second transition state in the aqueous cleavage of the Si-C bond of SiF3-C≡CH (a cluster model of a low-k film, as made or after a plasma) by OH⁻, 3 further explicit waters, etchant at 1 mol/L, associative path; at this point: Si-C breaks; B3LYP-D4/C-PCM; Si–C_LG distance (LG: leaving group) 2.940 Å; imag. freq. (abs. value) 142 1/cm
rutile tin dioxide (P42/mnm, no. 136), substitutional Sc impurity at the Sn site, lowest-energy structure taken separately for each charge; HSEsol (remark: the supercell may bias an open shell's anisotropy; not checked against measurements); lowest eigenvalue of the elastic dipole tensor in charge state 0 (positive for lattice expansion) 1.5 eV; intermediate eigenvalue of the elastic dipole tensor in charge state 0 (positive for lattice expansion) 3.8 eV; largest principal value of the elastic dipole tensor in charge state 0 (positive for lattice expansion) 6.6 eV
hydrogenated silicon-rich silicon nitride (SRN, a-SiN:H, H atomic fraction 13%) represented by Si52N56H16, reaction Si-H + HBr → Si-Br + H2 of one molecule with one Si-H bond, for one typical Si–H bond of length 1.48 Å, with Si bound to 1 H and 3 N and the departing H bound to 1 Si; r2SCAN+rVV10 (remark: the glass is a bond-switching model; the molecule splits at another bond first); ZPE of products minus ZPE of reactants (free gas and empty glass as reactants, by-product removed to the gas phase) -0.10 eV
zinc-blende GaP (F-43m), O on P's site next to S on P's site, charge +1, spin 1/2, about Cs symmetry, nucleus: S with 4 Ga at 2.42 to 2.46 Å, part of the defect, 2.46 Å from the atom with the most spin; HSE06 (remark: this charge is never the stable one); e²Qq/h of ³³S 2.12 MHz; quadrupolar asymmetry parameter ηQ 0.52; ∫(ρ↑ − ρ↓) dV over the atom's Voronoi cell 0.058 electrons; integrated s spin density inside the atomic PAW sphere 0.005 electrons; local p-channel spin population (PAW-sphere projection) 0.024 electrons; Nd↑ − Nd↓ in the atom's PAW sphere 0.003 electrons
HfZrO4 (HZO) (Pc, no. 7), complex formed by a substitutional Ga impurity at the Hf site and a substitutional Al impurity at the Hf site, polar orthorhombic polymorph, (001) planes occupied alternately by hafnium and zirconium, defect with net charge -1, electron spin 1/2 and symmetry close to C1; HSE06 (remark: this charge is never the stable one); total spin-up minus spin-down population of the Al atoms -0.01 electrons; total spin-up minus spin-down population of the Ga atoms 0.00 electrons; total spin-up minus spin-down population of the Hf atoms 0.00 electrons; total spin-up minus spin-down population of the O atoms 1.02 electrons; total spin-up minus spin-down population of the Zr atoms -0.01 electrons
amorphous In-Ga-Zn oxide (In:Ga:Zn = 1:4:1), Ga atom (bonded to 4 O; 3.56 Å from the defect) at an O vacancy (charge +2; the missing O was bonded to 3 In and 1 Ga; nearest metals In at 2.4 Å, In at 2.5 Å, In at 2.5 Å, Ga at 2.5 Å and Ga at 3.2 Å); LAK on r2SCAN geometries (remark: such values missed their lab check; a learned potential made the glass; includes a lasting rearrangement of the glass; the sign means little, as η is near 1); ⁷¹Ga quadrupolar coupling constant C_Q -18.2 MHz
amorphous HfO2 on amorphous Al2O3, model's 4 O atoms bonded to three Al and one Hf in the amorphous Al2O3 in a stack; PBEsol on HSE06 geometries (remark: atoms' shifts narrowly missed their lab check; one small model of the interface); avg. initial-state O 1s CLS vs. mean BE in the a-Al2O3 interior 0.11 eV; minimum initial-state ΔBE(O 1s) vs. mean line in the a-Al2O3 interior -0.21 eV; upper end of the range of initial-state O 1s binding-energy shifts from the average line inside the a-Al2O3 0.46 eV
reaction Mo(PhEt)2* → Mo(cyclo[C(CHCH3)CHCHCHCHCH])(PhEt)* + H* on Mo(110) precovered with 9.1 CO per nm², 1.75 nm² cell, PhEt: ethylbenzene; RPBE//rev-vdW-DF2 (remark: it binds differently on the clean surface); change in transition-state energy from the clean surface, with both energies relative to the gas 1.86 eV